ZnNiGeO4 (Cmcm) by r2SCAN+U → 4p orbital population per Ge atom (occupied states) 1.0, mean energy of the filled germanium 4p states measured from the valence band edge -4.68 eV, 2p orbital population per O atom (occupied states) 5.2, mean energy of the filled oxygen 2p states measured from the valence band edge -3.08 eV
Ag3AuSeS (#199) by r2SCAN meta-GGA → 3p orbital population per S atom (occupied states) 4.9, mean energy of the filled sulfur 3p states measured from the valence band edge -3.43 eV
Cu2RhF6 (Pnnm) by r2SCAN+U → 3d orbital population per Cu atom (occupied states) 9.5, occupied Cu 3d band center relative to the Fermi level -2.95 eV, 4d orbital population per Rh atom (occupied states) 7.1, occupied Rh 4d band center relative to the Fermi level -3.13 eV, 2p orbital population per F atom (occupied states) 5.6, occupied F 2p band center relative to the Fermi level -6.10 eV
Ta3Ga (#63) by r2SCAN meta-GGA → 5d orbital population per Ta atom (occupied states) 4.0, occupied Ta 5d band center relative to the Fermi level -2.13 eV, 4s orbital population per Ga atom (occupied states) 1.1, occupied Ga 4s band center relative to the Fermi level -7.49 eV, 4p orbital population per Ga atom (occupied states) 2.5, occupied Ga 4p band center relative to the Fermi level -3.18 eV
Co3Cr3Sb2O16 (#1) by r2SCAN+U → 5p orbital population per Sb atom (occupied states) 1.0, mean energy of the filled antimony 5p states measured from the valence band edge -5.52 eV, 2p orbital population per O atom (occupied states) 4.9, mean energy of the filled oxygen 2p states measured from the valence band edge -3.38 eV
ZrNi2Zn (#225) by r2SCAN meta-GGA → 4d orbital population per Zr atom (occupied states) 3.4, occupied Zr 4d band center relative to the Fermi level -2.71 eV, 3d orbital population per Ni atom (occupied states) 8.9, occupied Ni 3d band center relative to the Fermi level -2.07 eV, 3d orbital population per Zn atom (occupied states) 9.9, occupied Zn 3d band center relative to the Fermi level -7.17 eV
WMo2Cr (#99) by r2SCAN meta-GGA → 5d orbital population per W atom (occupied states) 4.8, occupied W 5d band center relative to the Fermi level -3.07 eV, 4d orbital population per Mo atom (occupied states) 5.2, occupied Mo 4d band center relative to the Fermi level -2.97 eV, 3d orbital population per Cr atom (occupied states) 5.1, occupied Cr 3d band center relative to the Fermi level -2.27 eV
CuAl2Se4 (#111) by r2SCAN meta-GGA → 3d orbital population per Cu atom (occupied states) 9.6, occupied Cu 3d band center relative to the Fermi level -1.91 eV, 3p orbital population per Al atom (occupied states) 1.7, 4p orbital population per Se atom (occupied states) 4.6, occupied Se 4p band center relative to the Fermi level -2.74 eV